crystal, space group, theory, remark, magnetic moment [μB/atom]
tetragonal TiCdRb2O4, I-4, DFT (LDA), -, 0.00
triclinic SrK3B5O10, P-1, r2SCAN+rVV10, -, 0.00
SrLaBr5, P21/c, DFT (r2SCAN), -, 0.00
CsAlTe2, I-4m2, r2SCAN+rVV10, -, 0.00
rhombohedral CaSb2Se2S2, R-3m, r2SCAN+rVV10, -, 0.00
rhombohedral AlSi6P, R3m, DFT (r2SCAN), -, 0.00
orthorhombic CdCaNa2As2, Pmc21, DFT (r2SCAN), -, 0.00
tetragonal Bi2CuCa, P4/nmm, r2SCAN+rVV10, -, 0.00
orthorhombic BiF3, Cmcm, rev-vdW-DF2, -, 0.00
PbFCl-type CaIF, -, r2SCAN+rVV10, -, 0.00
orthorhombic Au3Lu, Pmmn, r2SCAN+rVV10, -, 0.00
tetragonal ordered Sr0.5Ca0.5PdH2, P4mm, DFT (r2SCAN), -, 0.00
L12 Ir3Zr, -, DFT (r2SCAN), -, 0.00
cubic PbSr3Se4, Pm-3m, r2SCAN+rVV10, -, 0.00
In4Se3S, R3m, r2SCAN+rVV10, -, 0.00
orthorhombic Zr2NaTe6, Pmm2, r2SCAN+rVV10, -, 0.00
hexagonal ZrSc2N, P63/mmc, DFT (r2SCAN), the magnetic order is undecided, 0.14
tetragonal AlAuSr, P4/nmm, DFT (r2SCAN), -, 0.00
rhombohedral Mo2InCsO8, R-3, DFT (r2SCAN), -, 0.00
orthorhombic Ta2RbO2Cl4, Pmm2, r2SCAN+rVV10, -, 0.00
orthorhombic AuNaTe, Cmcm, DFT (r2SCAN), -, 0.00
C15 Mo2Zr, Fd-3m, DFT (r2SCAN), -, 0.00
orthorhombic AcCa2HF6, Imm2, DFT (r2SCAN), -, 0.00
tetragonal RuFeLaGe2, I-4m2, DFT (r2SCAN), -, 0.00
cubic Pt2LiGe, Fm-3m, DFT (r2SCAN), -, 0.00
tetragonal AuYS2, P-421m, DFT (r2SCAN), -, 0.00
rhombohedral BiCdSrH, R-3m, DFT-PBEsol, -, 0.00
cubic AlYb3C, Pm-3m, DFT (r2SCAN), the magnetic order is undecided, 0.45
orthorhombic PtSbS, Pca21, DFT (r2SCAN), -, 0.00
orthorhombic AgPd2Ra2, Immm, DFT-PBE, -, 0.00
Heusler Ni2NbGa, Fm-3m, DFT (r2SCAN), -, 0.00
cubic KClO4, -, r2SCAN+rVV10, -, 0.00